First-principles data

With r2SCAN+rVV10, we obtain for K2Tl3Cl5 (space group C2/m) a conduction-band effective mass along b of 0.45 m_e, a me* at 2° from c of 1.1 m_e and a CB effective mass me* at 2° from the a* direction of 13 m_e.
Calculations on LaMnCrO6 (space group P-31c) with r2SCAN+U yield an ab-plane effective electron mass of 2.6 m_e and an effective mass of electrons along the crystallographic c axis of 2.6 m_e.
With r²SCAN, we obtain for K2Zn(SO4)2 (space group P2_1/c) an electron effective mass me* at 10° from the (001) normal of 0.54 m_e, a conduction-band effective mass along b of 0.61 m_e and an effective mass mn* for electrons 10° away from the a axis of 0.62 m_e.
With r²SCAN, we obtain for AlPSeS3 (space group P1) an electron effective mass me* at 11° from the (001) normal of 0.56 m_e, an effective mass mn* for electrons 8° away from the a axis of 1.0 m_e and an effective mass of electrons at an angle of 10° to the crystallographic b axis of 1.2 m_e.
With r2SCAN+rVV10, we obtain for CdH2SCl2 (space group Cmc2_1) an effective mass of electrons along the crystallographic c axis of 0.40 m_e, a conduction-band effective mass along b of 0.42 m_e and an electron mass parallel to the a-axis of 0.55 m_e.
With r2SCAN+U, we obtain for 6H-A Ba3NiSb2O9 an ab-plane effective electron mass of 0.39 m_e and an effective mass of electrons along the crystallographic c axis of 0.36 m_e.
With r2SCAN+U, we obtain for LiFePtO4 (space group Imma) a conduction-band effective mass along b of 1.7 m_e, an effective mass of electrons along the crystallographic c axis of 2.6 m_e and an electron mass parallel to the a-axis of 5.0 m_e.
With r²SCAN, we obtain for SrLaMgRuO6 (space group Pc) a conduction-band effective mass along b of 19 m_e, an effective mass mn* for electrons 16° away from the a axis of 21 m_e and an electron effective mass me* at 16° from the (001) normal of 28 m_e.
Calculations on CsSi(P2O7)F (space group P21) with r²SCAN yield a CB effective mass me* at 3° from the a* direction of 0.52 m_e, a conduction-band effective mass along b of 0.53 m_e and a me* at 3° from c of 0.56 m_e.
With r²SCAN, we obtain for EuGeSbO6 (space group P312) an ab-plane effective electron mass of 12 m_e and an effective mass of electrons along the crystallographic c axis of 9.4 m_e.
Calculations on K4EuGe2Se6 (space group C2) with r2SCAN+rVV10 yield a CB effective mass me* at 7° from the a* direction of 0.66 m_e, a conduction-band effective mass along b of 0.78 m_e and a me* at 7° from c of 1.7 m_e.
With r2SCAN+rVV10, we obtain for RbMnAs (space group P4/nmm) an ab-plane effective electron mass of 0.29 m_e and an effective mass of electrons along the crystallographic c axis of 0.36 m_e.
Calculations on NpI4Cl (space group I4/m) with r2SCAN+rVV10 yield an ab-plane effective electron mass of 3.2 m_e and an effective mass of electrons along the crystallographic c axis of 8.0 m_e.
Calculations on MgCrPaO6 (space group C2) with r²SCAN yield an effective mass mn* for electrons 5° away from the a axis of 1.3 m_e, an electron effective mass me* at 5° from the (001) normal of 6.3 m_e and a conduction-band effective mass along b of 9.2 m_e.
With r2SCAN+rVV10, we obtain for TaO2I (space group Cmcm) an electron mass parallel to the a-axis of 0.27 m_e and an effective mass of electrons along the crystallographic c axis of 0.42 m_e.
With r2SCAN+rVV10, we obtain for PaSeBr2 (space group P2_1/m) a conduction-band effective mass along b of 5.1 m_e.
With r²SCAN, we obtain for In2F3 (space group C2/m) a me* at 11° from c of 0.44 m_e, a conduction-band effective mass along b of 0.84 m_e and a CB effective mass me* at 11° from the a* direction of 0.88 m_e.
With r2SCAN+U, we obtain for AgZnCrF6 (space group P-31c) an ab-plane effective electron mass of 0.65 m_e and an effective mass of electrons along the crystallographic c axis of 0.66 m_e.
Calculations on C12H18Br4 (space group Cc) with r2SCAN+rVV10 yield a CB effective mass me* at 10° from the a* direction of 2.3 m_e, a me* at 10° from c of 6.0 m_e and a conduction-band effective mass along b of 25 m_e.
With r²SCAN, we obtain for Ca4HoO(BO3)3 (space group Cm) a me* at 7° from c of 0.46 m_e, a conduction-band effective mass along b of 0.74 m_e and a CB effective mass me* at 7° from the a* direction of 0.98 m_e.
Calculations on Li2SrHfCl8 (space group P-1) with r2SCAN+rVV10 yield a me* at 2° from c of 1.2 m_e, an electron effective mass at 15° from the normal to the ac plane of 2.8 m_e and a CB effective mass me* at 5° from the a* direction of 34 m_e.
With r2SCAN+rVV10, we obtain for BaGa4Se7 (space group Pc) an effective mass mn* for electrons 3° away from the a axis of 0.15 m_e, a conduction-band effective mass along b of 0.28 m_e and an electron effective mass me* at 3° from the (001) normal of 0.37 m_e.
Calculations on Cu3Sn(PO4)4 (space group Pm) with r²SCAN yield a conduction-band effective mass along b of 0.47 m_e.
Calculations on YAcGeO5 (space group C2/c) with r²SCAN yield a CB effective mass me* at 10° from the a* direction of 0.38 m_e, a conduction-band effective mass along b of 0.40 m_e and a me* at 10° from c of 0.43 m_e.
Calculations on C16H12CdCl2N4O2 (space group C2/c) with r2SCAN+rVV10 yield a conduction-band effective mass along b of 2.6 m_e and an electron effective mass me* at 3° from the (001) normal of 20 m_e.
Calculations on BaUI6 (space group Cc) with r2SCAN+rVV10 yield a conduction-band effective mass along b of 5.4 m_e, an effective mass mn* for electrons 2° away from the a axis of 9.4 m_e and an electron effective mass me* at 2° from the (001) normal of 32 m_e.
With r²SCAN, we obtain for Ca2AuO2Cl (space group R-3m) an ab-plane effective electron mass of 0.44 m_e and an effective mass of electrons along the crystallographic c axis of 15 m_e.
Calculations on C9H18N2O3S (space group P-1) with r2SCAN+rVV10 yield an effective mass of electrons at an angle of 7° to the crystallographic b axis of 1.9 m_e, a CB effective mass me* at 13° from the a* direction of 3.7 m_e and an electron effective mass me* at 3° from the (001) normal of 9.5 m_e.
Calculations on SnTe2S6 (space group C2/m) with r2SCAN+rVV10 yield a conduction-band effective mass along b of 0.20 m_e, an effective mass mn* for electrons 26° away from [101] of 0.25 m_e and an effective mass mn* for electrons 15° away from [10−1] of 1.4 m_e.
With r²SCAN, we obtain for ordered Mg2Sn0.5Ge0.5 (space group P4/mmm) an ab-plane effective electron mass of 0.21 m_e and an effective mass of electrons along the crystallographic c axis of 0.24 m_e.
Calculations on Sr2PuBr6 (space group C2/m) with r2SCAN+rVV10 yield a conduction-band effective mass along b of 0.20 m_e, an electron mass parallel to the a-axis of 1.1 m_e and an electron effective mass perpendicular to the ab plane of 34 m_e.
Calculations on Ba2TaN3 (space group C2/c) with r²SCAN yield an effective mass mn* for electrons 9° away from the a axis of 0.70 m_e, an electron effective mass me* at 9° from the (001) normal of 0.99 m_e and a conduction-band effective mass along b of 1.2 m_e.